Computed values

With PBEsol, we obtain for ordered NaMnP$_{0.25}$As$_{0.75}$ (#99) (+1.6% isotropic strain within the (100) plane) a mean atomic volume of 19 A^3/atom.
Calculations on a sheet of InSe (+1.2% in-plane uniaxial strain perpendicular to the shortest lattice vector) with PBE yield an electron band mass of 0.18 m0.
Calculations on In$_2$CTe (#160) with PBE+D4 yield a mean atomic volume of 25 A^3/atom.
With r²SCAN, we obtain for ordered In$_{0.5}$Ga$_{0.25}$Al$_{0.25}$N (#8) a direction-averaged hole mass m$_h$ (harmonic mean) of 0.323 m0.
With LDA (VWN), we obtain for Hg$_2$Sb$_2$Te$_5$ (#164) (remark: doubtful) a density of electronic states g(E) within roughly 0.2 eV on either side of the Fermi level of 0.255 states/eV per atom.
With PBE, we obtain for a sheet of IrAsI (in-plane strain: -3%, biaxial) (remark: doubtful) an E$_{vac}$ − E$_F$ of 4.4 eV.
Calculations on Rh$_2$Cu (#140) (+0.5% isotropic strain within the (100) plane) with PBE yield a lattice parameter c of 4.605 Å, a crystal density of 10.72 g/cc, a mean nearest-neighbour (NN) spacing of 2.454 Å, a shortest Cu–neighbor distance in the first coordination shell of 2.303 Å, a distance from Cu to its farthest first-shell neighbor of 2.571 Å and an ε$_⊥$ (normal to the (100) plane) of -0.845 %.
Calculations on Cd$_3$Mn$_2$Te$_5$ (#166) (uniaxial [11-20] strain of +2.25%) with PBEsol (remark: not the ground state) yield a mean atomic volume of 25 A^3/atom.
With MS2, we obtain for Sr2HfRuO6 (C2/m) (+3% biaxial strain in the (001) plane) a magnetization M of 0.2 μB/atom.
With r²SCAN, we obtain for Ti$_2$NbVN$_4$ (#12) a mean atomic volume of 10 A^3/atom.
With MACE-MPA-0 (machine-learned potential), we obtain for Ru2IrCo (P3m1) (-1% biaxial strain in the (0001) plane) a mean atomic volume of 13 A^3/atom.
With PBE, we obtain for Co$_4$Al$_3$Fe (#123) (+2% isotropic strain within the (100) plane) a mean atomic volume of 12 A^3/atom.
Calculations on MgGeN$_2$ (#166) with PBEsol yield an ε$_s$ of 22.
Calculations on LaSbTe (#129) (-0.8% isotropic strain within the (110) plane) with PET-OMat-S (machine-learned potential) yield a strain-induced change in total energy of 1.546 meV/atom and an average in-plane normal stress (+ tensile, − compressive) of -1.006 GPa.
Calculations on ThSbTe (P4/nmm) (+0.5% biaxial strain in the (001) plane) with PBEsol yield a calculated E$_{gap}$ of 0.0 eV.
Calculations on a sheet of V$_2$Te$_2$P with PBEsol yield a formation energy per atom of -0.5 eV/atom.